DFT results

According to r²SCAN+rVV10, RuNiCuAl$_3$ (Amm2, orthorhombic) has a volume of 13 Å³ per atom.
According to vdW-DF-cx, Ta$_2$V$_2$CN$_3$ (Pmm2, orthorhombic) (remark: doubtful: it includes the strain energy of another functional's geometry) has a formation energy of -1.0 eV per atom.
According to GGA-PBEsol, MgPd$_2$Cu (P4/mmm, tetragonal) has a bulk modulus of 137 GPa.
According to PET-OMAD-S (machine-learned potential), Be$_2$Zn$_3$S$_4$Te (R3m, rhombohedral) has a lowest optical phonon at the zone centre (negative if imaginary) of 47.47 cm⁻¹, a mean lattice thermal conductivity at 300 K of 22.17 W/(m K), a lattice thermal conductivity across the c axis at 300 K of 24.92 W/(m K), a lattice thermal conductivity along the c axis at 300 K of 16.68 W/(m K) and a mean lattice thermal conductivity at 300 K with a single isotope of each element of 24.09 W/(m K).
At the PET-OMat-S (machine-learned potential) level, BaZnInSn (R3m, rhombohedral) (remark: without LO-TO splitting) shows a highest zone-center phonon frequency of 134 cm⁻¹.
At the r²SCAN level, MoP (molybdenum monophosphide) (P6$_3$/mmc, hexagonal) shows a density of 7.289 g/cm³, a mean distance to the nearest neighbour of 2.457 Å, a lattice constant a of 3.230 Å, a lattice constant c of 6.402 Å and a shortest distance from Mo to another atom of 2.457 Å. In experiments on MoP (hexagonal, P-6m2), the density is 7.34 g/cm³ (298 K).
At the PET-OMAD-S (machine-learned potential) level, ZnHgS2 (Pmn21) (+0.75% biaxial strain in the (001) plane) shows a lowest optical phonon at the zone centre (negative if imaginary) of 17.92 cm⁻¹.
At the LDA level, YTi2Ir2 (Fmmm) shows a volume of 18 Å³ per atom.